wurtzite GaN, Fe at the Ga position adjacent to a N monovacancy, charge +1, spin 5/2, about Cs symmetry, nucleus: Ga with 4 N at 1.94 to 1.95 Å, 3.2 Å from the atom with the most spin by r²SCAN on HSE06 geometries (remark: the isotropic part lacks core polarization; in a test radical the isotropic part was over 25% off the all-electron value) → isotropic hf interaction constant a of ⁶⁹Ga 13.9 MHz, dipolar hyperfine coupling T(⁶⁹Ga) (A∥ = A_iso + 2T) 1.38 MHz